With r2SCAN, we obtain for Na3Al2As3 (Cmcm) a volume of 23.4 A^3/atom.

With r2SCAN, we obtain for Sr2CaMg3Sn4 (P-4m2) a strontium 4d density of states at the Fermi energy per eV per strontium atom of 0.25, a calcium 3d density of states at the Fermi energy per eV per calcium atom of 0.17, a tin 5s density of states at the Fermi energy per eV per tin atom of 0.037 and a tin 5p density of states at the Fermi energy per eV per tin atom of 0.48.

With r²SCAN+U, we obtain for SrFeF6 (R-3m) a mean Bader charge on strontium atoms of 1.78 e, a mean Bader charge on iron atoms of 2.22 e and a mean Bader charge on fluorine atoms of -0.67 e.

Calculations on BaSnSb (P4/nmm) with r²SCAN+rVV10 yield a volumetric mass density of 5.45 g/cc.

With r2SCAN, we obtain for Nb6PdAu (Pm-3) a reflectivity at 450 nm of 66 %, a reflectivity at 550 nm of 66 %, a reflectivity at 633 nm of 65 % and a reflectivity at 650 nm of 65 %.

With r2SCAN, we obtain for CaAuIn (P6_3/mmc) an unscreened Drude ħω_p of 5.57 eV, a minimum unscreened plasma energy over polarizations of 5.10 eV, a lowest volume plasmon energy E_p of 10.39 eV, a localized surface plasmon resonance quality factor −ε_1/ε_2 at 633 nm of 0.31, a solar absorptance of an opaque sample of 35 % and a luminous transmittance T_lum for a 10 nm thin film of 30 %.

Calculations on MnInTiSe3 (P2_1/m) with r2SCAN yield a volume of 23.4 A^3/atom.

With r2SCAN, we obtain for ordered Ba0.5Ca0.5PtSn (P-3m1) a CIELAB lightness of 74, a CIELAB a* (+ red, − green) of -2, a CIELAB yellow-blue coordinate b* of -3 and a C*_ab of 3.

With r2SCAN, we obtain for Hf4FeCo3 (I4/mmm) a DOS at the Fermi level of 0.42 per eV per atom.

With r2SCAN, we obtain for Ag8Sn3 (C2/m) an interband ε_2 at 3 eV of 9.5 and an interband ε_2 at 5 eV of 4.1.

With r²SCAN+rVV10, we obtain for NaBr7 (P-1) an electron band mass of 0.89 m_0.

Calculations on ordered Sc3GeSe1.5S0.5 (C2/m) with r2SCAN yield an elastic stiffness constant C46 of -8.2 GPa.